crystal; space group; case; method; hole mass (harmonic mean over directions) [m_e]; energy relative to the unstrained cell [meV/atom]; mean in-plane stress, positive in tension [GPa]
orthorhombic MgSiN2; Pna21; +1% biaxial strain in the (010) plane; PBEsol; 1.415; 1.780; 2.809